{"compound": "Cs2AgBiBr6 (cesium silver bismuth bromide)", "space_group": "No. 225", "method": "optB86b-vdW", "bulk modulus B [GPa]": 26, "measured": "bulk modulus = 27.3 GPa"}
{"compound": "ReB4 (rhenium tetraboride)", "space_group": "No. 194", "method": "r2SCAN+rVV10, Reuss's bound, as under hydrostatic pressure", "bulk modulus B [GPa]": 315}
{"compound": "hcp ruthenium", "method": "AM05", "bulk modulus B [GPa]": 353, "measured": "bulk modulus = 320.8 GPa (hcp)"}
{"compound": "GdFe3(BO3)4 (gadolinium iron borate)", "space_group": "No. 155", "method": "DFT-LDA", "bulk modulus B [GPa]": 181}